First-principles data

GGA-PBEsol run on otherwise H-covered Si(110), band of the bend of H bonded to two Si (one mode per cell) at the reacting site after the step SiH2Cl* → SiH* + HCl(g) (at two bonded surface atoms (Ge-SiH2Cl and Ge-H)), 1.3 nm² cell (remark: the product may have lower forms) finished: wave number (harmonic) = 677 cm⁻¹